- AgCu$_2$Al$_4$ intermetallic in No. 107, (100) facet, film 6.9 angstroms in thickness: v2-sregTM (remark: doubtful: the cell's symmetry or starting geometry may have kept it from a lower structure) electron work function 4.11 eV
- cesium palladium chloride (CsPdCl$_3$) in No. 72, (010) facet, film 13.6 angstroms in thickness: LDA calculated direct gap E$_g$,dir 1.337 eV
- Y$_6$Zn$_5$Sn intermetallic in No. 12, $\mathrm{Ni_{Zn}}$ (site 2 of 3), on 1 of 10 sublattice sites: r²SCAN+rVV10 average DOS within approximately ±0.4 eV of the Fermi level 0.643 states/eV per atom
- manganese cobalt silicide (Mn$_5$Co$_6$Si) in No. 71, $\mathrm{O_{i}}^{0}$, 24-site supercell: r²SCAN average DOS within approximately ±0.4 eV of the Fermi level 0.572 states/eV per atom, spin polarization near E$_F$ 66.22 %, net magnetic moment of the simulation cell (spin only) 42.11 Bohr magnetons, maximum spin magnetic moment on a single atom 3.318 Bohr magnetons
- In$_2$Ga$_2$Te$_3$S$_3$ in No. 8: BEEF-vdW (remark: doubtful) optical extinction coefficient at a wavelength of 193 nm 2.083
- MoRh3Al2 in P4/mmm, Cu substituting for Rh (13-fold site), 1 in 12: r²SCAN a 2.873 Å, lattice constant c 9.908 Å, average distance from the impurity site to the 13 nearest atoms 2.787 Å, atomic volume change ΔΩ/Ω$_0$ 0.039 %
- InGaB$_2$N$_4$ in No. 121, $\mathrm{Ga_{B}}^{0}$, 72 atoms per supercell, pure elements as reference: MS2 (remark: doubtful: it includes the strain energy of another functional's geometry) energy of formation -0.38 eV
- La$_4$CuZn intermetallic in No. 123, $\mathrm{La_{Zn}}^{0}$, 24 atoms per supercell, pure elements as reference: GGA-PBEsol energy of formation 1.20 eV
- CoAuSn$_4$ intermetallic in No. 166, (11-20) facet, film 13.4 angstroms in thickness: N12 average DOS within approximately ±0.2 eV of the Fermi level 0.497 states/eV per atom
- CaFe$_2$SiP in No. 107, $\mathrm{Si_{Fe}}^{0}$, 25 atoms per supercell, pure elements as reference: MS1 (remark: doubtful: it includes the strain energy of another functional's geometry) energy of formation 1.44 eV
- ScRu2Ga2 in P4/mbm, (100) surface, 7.0 Å film: r²SCAN electron work function 4.49 eV
- La$_2$Pd$_2$Pb intermetallic in No. 127, $\mathrm{Ni_{Pd}}$, on 1 of 12 sublattice sites: HSE average DOS within approximately ±0.4 eV of the Fermi level 0.469 states/eV per atom
- silver bismuth telluride (Ag$_3$BiTe$_4$) in No. 12, $\mathrm{Bi_{Ag}}^{0}$ (site 2 of 2), 24 atoms per supercell, pure elements as reference: r²SCAN energy of formation -0.45 eV
- HfZr$_7$Pt$_2$Cu$_2$ intermetallic in No. 8: MACE-MPA-0 (machine-learned potential) average volume per atom 19.7 A^3/atom
- MnFePt$_2$Ni$_{12}$ intermetallic in No. 123, $\mathrm{Ag_{Ni}}$ (next to 2 Mn, 8 Ni and 2 Pt), on 1 of 24 sublattice sites: GGA-PBEsol average DOS within approximately ±0.4 eV of the Fermi level 1.282 states/eV per atom, spin polarization near E$_F$ -39.77 %, net magnetic moment of the simulation cell (spin only) 27.78 Bohr magnetons, maximum spin magnetic moment on a single atom 3.320 Bohr magnetons
- yttrium ruthenium silicide (YRuSi) in No. 129, (100) facet, film 10.4 angstroms in thickness: PET-OMAD-S (machine-learned potential) surface energy γ 1.74 J/m²
- SrHOI in No. 186, (11-20) facet, film 8.4 angstroms in thickness: GGA-PBEsol surface energy γ 0.32 J/m²
- rubidium indium iodide (RbIn$_4$I$_5$) in No. 87, (110) facet, film 7.7 angstroms in thickness: r²SCAN ionization potential (IP) 5.41 eV
- Rh$_5$Cu$_2$ intermetallic in No. 71: r²SCAN average volume per atom 13.2 A^3/atom
- Ta$_2$Ni$_9$Al intermetallic in No. 123, $\mathrm{Al_{Ni}}^{0}$ (site 4 of 4), 48 atoms per supercell, pure elements as reference: GGA-PBEsol energy of formation 1.01 eV
- magnesium mercury zinc sulfide (MgHgZnS$_3$) in No. 5, $\mathrm{Au_{Hg}}$, on 1 of 5 sublattice sites: GGA-PBEsol (remark: doubtful: it relaxed to a cell whose proportions differ from the given one's by over 8%) net magnetic moment of the simulation cell (spin only) 0.951 Bohr magnetons, maximum spin magnetic moment on a single atom 0.240 Bohr magnetons
- zinc-blende GaN: r²SCAN a 4.507 Å, volumetric mass density 6.074 g cm⁻³, mean nearest-neighbour distance 1.952 Å, avg. distance from Ga to its 4 NNs 1.952 Å; vs lab value: a = 4.52 Å (3C, 298 K), density = 6.095 g/cm³ (zincblende)
- MgZn$_6$Se$_5$Te$_2$ in No. 160, $\mathrm{Sb_{Zn}}$ (site 2 of 6), on 1 of 18 sublattice sites: GGA-PBEsol energy of substitution 2.37 eV
- Fe$_8$Co intermetallic in No. 139: PBEsol+DMFT maximum dynamically screened moment of a d shell in the paramagnetic state 1.794 Bohr magnetons, max. instantaneous d moment 2.351 Bohr magnetons
- ZnInSn intermetallic in No. 216: GGA-PBEsol bulk modulus K 53 GPa
- ScPd$_2$Sn intermetallic in No. 194, (10-10) facet, film 3.9 angstroms in thickness: r²SCAN surface energy γ 1.63 J/m²
- La$_2$InGa intermetallic in No. 225, (110) facet, film 16.2 angstroms in thickness: v2-sregTM average DOS within approximately ±0.2 eV of the Fermi level 0.717 states/eV per atom
- calcium magnesium indium oxide (Ca$_2$MgInO) in No. 123: r²SCAN (remark: doubtful: the cell and its end members may not have kept one structure) formation energy referenced to the Pm-3m phases of Ca$_3$InO and Mg$_3$InO -17.90 meV/atom
- Heusler ScPd2In in Fm-3m, (110) surface, 6.9 Å film: GGA-PBEsol calculated E$_{gap}$ 0.00 eV
- VTaCSe$_2$ in No. 156, nanosheet, 1 layer thick: r²SCAN+D3(BJ) (remark: doubtful) electron work function 4.90 eV
- cadmium zinc sulfide (CdZnS$_2$) in No. 8: r²SCAN+D4 average volume per atom 22.0 A^3/atom
- zinc oxide (ZnO) in No. 62, (001) facet, film 13.0 angstroms in thickness: r²SCAN+D3(BJ) E$_{vac}$ − E$_{CBM}$ 4.06 eV; vs lab value: ZnO (P63mc): electron affinity = 4.35 eV (approximate)